Simulation summary

DFT-r2SCAN run on ZnCsBr3(0 0 1) [C2/m, no. 12], 17.4 Å film finished: electron affinity = 2.01 eV
HISS run on YBr3 [R-3, no. 148], nanosheet, 3 layers finished: electron affinity = 3.02 eV
DFT-PBEsol run on ZnCdMgTe3, (010) thin film, about 9 Å thick (on the ordered crystal's own axes), with Se for the outermost Te finished: electron affinity = 4.03 eV
r2SCAN+D3(BJ) run on Cd2Zn3Se2Te3 [Cm], (010) surface, 8.6 Å film finished: electron affinity = 3.68 eV
WC run on AlGaSe3, Ga-site Sn in a sheet, 1 in 6 finished: electron affinity = 5.34 eV
DFT-PBEsol run on CuAgO2(0 1 0) [P2_1/c, no. 14], 6.5 Å film finished: electron affinity = 5.24 eV
r2SCAN+D3(BJ) run on YInSe3 [R3m], sheet, 1 layer (remark: doubtful) finished: electron affinity = 4.32 eV
SCAN+rVV10 run on TiHfS4 [C2/m, no. 12], nanosheet, 3 layers finished: electron affinity = 5.73 eV
DFT-HSE06 run on GaIn3P4(1 0 0) [I-42m, no. 121], 14.4 Å film finished: electron affinity = 3.86 eV
DFT-r2SCAN run on Cu2FeAlO4 [P-3m1], (10-10) surface, 12.2 Å film finished: electron affinity = 4.78 eV
HISS run on CaZnAsH [R-3m], (11-20) surface, 8.2 Å film finished: electron affinity = 2.45 eV
HSEsol run on Cs2NaScH6, (110) film, about 9 Å thick finished: electron affinity = 1.85 eV